Calculated properties

Ag7Au4 (space group P-6m2), Vac_Au (q = 0) (10-fold site), supercell of 33 atoms, under gold-rich conditions / DFT-HSE06 (remark: doubtful: it includes the strain energy of another functional's geometry) / formation energy 0.70 eV
GaIn7Se6S2 (space group P1), Vac_In (q = 0) (site 5 of 7), 32-atom supercell, referenced to the pure elements / r2SCAN+rVV10 (remark: doubtful: it includes the strain energy of another functional's geometry) / formation energy 2.53 eV
wolframite TaInO4, C_O (next to 1 In and 2 Ta), 1 of 16 replaced / DFT-r2SCAN / net μ_spin per cell 2 μ_B / maximum site-projected spin moment 1.171 μ_B
Mg5NiO6 (space group C2/m) / mBJ / maximum site-projected spin moment 1.775 μ_B